According to hybrid DFT (HSE06), Ti₄GeC₃ (P4̄3m) has a calculated VBM–CBM gap of 0.0 eV.
According to DFT-PBE, α-Ti ((0001) in-plane biaxial strain of +0.8%) (remark: without LO-TO splitting) has a highest optical phonon frequency at Γ of 187 cm-1.
At the DFT (r2SCAN) level, Zn₃InAlO₆ (R3m) (+2% [0001] uniaxial strain) shows a cell volume per atom of 12 Å^3/atom.
According to SevenNet-l3i5+D3(BJ) (machine-learned potential), ordered Mo₀.₂₅W₀.₇₅S₂ (R3m) ((0001) in-plane biaxial strain of -0.75%) has an E(ε) − E(0) of 1.743 meV/atom and a mean in-plane stress σ∥ (positive = tensile) of -2.187 GPa.
At the DFT-PBEsol level, an isolated sheet of SnCdSe₂ (uniaxial strain εxx = +3%, x ∥ shortest lattice vector) (remark: doubtful) shows an electron affinity (EA) of 4.3 eV.
According to PET-MAD-S 1.6+D3(BJ) (machine-learned potential), MgBrI (P3m1) (uniaxial [112̄0] strain of +1.6%, laterally clamped) has an E(ε) − E(0) of 1.283 meV/atom and a uniaxial stress σ (positive in tension) of 0.835 GPa.
At the DFT (LDA) level, Ti₂NbN₃ (C2/m) (C2/m ordering, 50% unlike pairs) shows a formation energy per atom of -1.9 eV per atom.
At the DFT-PBEsol level, IrRhNiAl₃ (P3m1) shows a formation energy per atom of -0.9 eV per atom.
According to DFT (LDA), Fe₄P (Pm3̄m) has a cell volume per atom of 13 Å^3/atom.
At the PET-OMat-S (machine-learned potential) level, alpha-Zr (-1% [112̄0] uniaxial strain) (remark: without LO-TO splitting) shows a highest optical phonon frequency at Γ of 136 cm-1.
According to PET-OMat-S (machine-learned potential), CdHgZnSe₃ (C222) has a bulk modulus K of 47 GPa.
According to GFN1-xTB (tight binding), Ge₅C (P2/m) has a cell volume per atom of 20 Å^3/atom.
At the PET-MAD-S 1.6 (machine-learned potential) level, CuAlSSe (R3m) shows a lowest q = 0 optical phonon frequency ν_opt (minus sign if imaginary) of 60.92 cm-1.
According to DFT-PBE, cubic GaN has a D_calc of 5.908 g cm⁻³, a mean nearest-neighbour (NN) spacing of 1.970 Å, a lattice parameter along the a axis of 4.549 Å and an average distance from the N site to its 4 nearest neighbors of 1.970 Å. Experimentally, GaN (F-43m) has a density of 6.095 g/cm³ (zincblende) and a = 4.5 Å (zincblende, 298 K).
At the DFT-PBEsol level, MgCdF4 (Cmmm) (+3% biaxial strain in the (010) plane) shows a lattice parameter along the a axis of 7.164 Å, a cell parameter along the b axis of 6.878 Å, a c-axis length of 3.338 Å, a D_calc of 4.294 g cm⁻³, a mean nearest-neighbour (NN) spacing of 2.081 Å and a minimum first-shell coordination distance d_min of Mg of 2.044 Å.
According to SevenNet-0+D3(BJ) (machine-learned potential), Lu₄Ti₃O₁₂ (R3̄) ((0001) biaxial strain, ε∥ = -3%, ε⊥ = 0) has an E(ε) − E(0) of 33.75 meV/atom and a mean in-plane stress σ∥ (positive = tensile) of -17.48 GPa.